We ran HSE06+D3(BJ)//r2SCAN+rVV10 on Ni_6 on clean α-Al2O3(0001) (unreacted adsorbed state) (remark: the same calculation in r2SCAN+rVV10 missed its lab check; the program warned about an electronic state; the flat form isn't level) and found that its energy of the heaped or upright form less the flat-lying form is 0.85 eV.